DFT results

Formula; Case; Method; Remark; Result
clean InN(10-10) surface; reaction Ge (adatom) + In (top layer) → Ge (top layer) + In (adatom) (incorporation of an adatom), A = 1.61 nm² per surface cell; r²SCAN+rVV10; includes a rearrangement of the surface; "mean bond length ⟨d(Ge–host)⟩ in the adatom configuration 2.33 Å; mean Ge-host bond distance (Ge in the surface layer) 2.24 Å"
clean strained Si(001)-(2×1), ε∥ = +3.0%; neutral Ge atom on Si's site, A = 2.51 nm² per surface cell; r²SCAN+rVV10; -; "avg. Ge-host bond length (top atomic layer) 2.48 Å; average germanium–host bond length (germanium in the second atomic layer) 2.44 Å; mean length of the Ge atom's bonds to the host (in the third atomic layer (between the dimer rows)) 2.46 Å; mean length of the Ge atom's bonds to the host (in the third atomic layer (under a dimer row)) 2.43 Å; mean length of the Ge atom's bonds to the host (in the fourth atomic layer (between the dimer rows)) 2.45 Å; mean length of the Ge atom's bonds to the host (in the fourth atomic layer (under a dimer row)) 2.40 Å"
clean P-terminated Si(001)-(2×1); neutral Ge atom on Si's site, A = 2.36 nm² per surface cell; r²SCAN+rVV10; -; mean length of the Ge atom's bonds to the host (in the ninth atomic layer) 2.39 Å
clean Si(001)-2×1, with its top layer of Sb; neutral Ge atom on Si's site, 2.36 nm² cell; r²SCAN+rVV10; includes a rearrangement of the surface; mean length of the Ge atom's bonds to the host (in the third atomic layer (under a dimer row)) 2.37 Å
clean AlN(11-20) surface; reaction Ge (adatom) + Al (top layer) → Ge (top layer) + Al (adatom) (incorporation of an adatom), A = 1.07 nm² per surface cell; r²SCAN+rVV10; -; "mean bond length ⟨d(Ge–host)⟩ in the adatom configuration 2.46 Å; mean Ge-host bond distance (Ge in the surface layer) 2.10 Å"
clean GaAs(001) with the c(4×4)β reconstruction; neutral Ge atom on Ga's site, A = 1.28 nm² per surface cell; r²SCAN+rVV10; -; "avg. Ge-host bond length (Ge in atomic layer 3) 2.44 Å; mean length of the Ge atom's bonds to the host (in the fifth atomic layer) 2.46 Å; mean length of the Ge atom's bonds to the host (in the seventh atomic layer) 2.45 Å; mean length of the Ge atom's bonds to the host (in the ninth atomic layer) 2.48 Å"